Simulation summary

r²SCAN predicts that O2 Te1 U2 [I4/mmm, no. 139] (remark: doubtful) has a DOS near E_F (about ±0.4 eV) of 0.564 states/eV per atom and a degree of spin polarisation around E_F of 99.76 %.
PET-OMat-S (machine-learned potential) predicts that In1 Mg5 [R32, no. 155] has a V/N of 22.8 A^3/atom.
MN12-SX predicts that B2 Mg3 N6 Zn3 [I4mm, no. 107] has a theoretical band gap of 1.14 eV.
r²SCAN gives the (11-20) surface of Ga3AlP2Sb2 [R3m] (10.2 Å film) a theoretical band gap of 0.81 eV.
r²SCAN predicts that Co1 Ir1 P2 Sb2 [Pc, no. 7] has an electron effective mass m* of 0.49 m0.
rMS-RPBEl predicts that Ge substituting for C (site 2 of 2) in CsCaCO3F [P-62m] (1 in 6) (remark: doubtful: it includes the strain energy of another functional's geometry) has a substitutional energy of 1.61 eV.
HSE06 predicts that F6 Na1 Os1 [C2, no. 5] has a theoretical band gap of 3.58 eV.
PBEsol gives Ga_Ge in Cr2 Ge1 O6 Zn1 [R3, no. 146] (1 in every 4 substituted) a net spin magnetisation per cell of 23 μB and a largest single-site spin moment (m_max) of 2.477 μB.
PBEsol+DMFT gives a (110)-oriented surface of Co1 Ir1 Sc2 [Fm-3m, no. 225] (slab thickness = 6.7 Å) a theoretical band gap of 0.00 eV.
r²SCAN gives a neutral K-on-Pb antisite in K2PbHfSe4 [P2/m] (32-atom cell) an avg. 1NN radial relaxation around the defect (+ outward, − inward) of 0.096 Å and a maximum host-atom displacement Δr_max of 0.110 Å.
MACE-MPA-0 (machine-learned potential) gives Lu1 O2 Rb1 [P63/mmc, no. 194] an E_f of -2.90 eV/atom.
PBEsol gives La1 Li1 Pt1 Sn1 [F-43m, no. 216] a theoretical maximum bandgap in the neighbourhood of the Fermi energy of 0.714 eV and a theoretical occupied-unoccupied gap of 0.714 eV.
rMS-RPBEl gives δ-FeAl3Si2 [Pbcn, no. 60] a DOS near E_F (about ±0.4 eV) of 0.264 states/eV per atom.
HSE06+D3(BJ) gives neutral S_In (site 8 of 8) in In8 S2 Se3 Te3 [Pm, no. 6] (pure-element reservoirs, 32-atom supercell) (remark: doubtful: it includes the strain energy of another functional's geometry) an energy of formation of 1.85 eV.
r²SCAN predicts that Pd2 Sb1 Zr1 [P63/mmc, no. 194] has a unit cell dimension a of 4.450 Å and a c lattice constant of 8.715 Å.
SOGGA11 predicts that Ge_C (site 7 of 7) in C7 Si6 Ta1 [R3m, no. 160] (3.57% Ge substitution) has a DOS near E_F (about ±0.4 eV) of 0.174 states/eV per atom.